DFT results

We ran LDA on a nanosheet of skippenite (Bi2Se2Te) in R-3m (2 layers) and found that its electron affinity is 5.06 eV.
When a neutral Se vacancy (6-fold site) in BiSbSeTe2 in Cm (30-atom cell) is calculated with r2SCAN+D3(BJ), the mean outward shift of the defect site's first shell of neighbours is -0.131 Å and the largest shift of a host atom is 0.360 Å.